First-principles data

Co2N (cobalt nitride) (Pnnm) by rev-vdW-DF2 (remark: doubtful: the result may have an error that comes from the set-up or the analysis) => softest optical mode frequency at q = 0 (negative if unstable) 64.59 cm-1
LaRhAs (lanthanum rhodium arsenide) (I41md), -2.25% biaxial strain in the (001) plane, other dimensions held by PET-OMat-S (machine-learned potential) => softest optical mode frequency at q = 0 (negative if unstable) 56.94 cm-1
C6Br4O6Ru2 (C2/m), at 1 GPa by PET-OMat-S+D3(BJ) (machine-learned potential) => softest optical mode frequency at q = 0 (negative if unstable) 29.29 cm-1
HfSSe (P3m1), at 2 GPa by rVV10 => softest optical mode frequency at q = 0 (negative if unstable) 19.42 cm-1